Computed values

With r2SCAN+rVV10, we obtain for Y$_4$SbP$_2$ (Cmcm) a bulk modulus B of 78 GPa.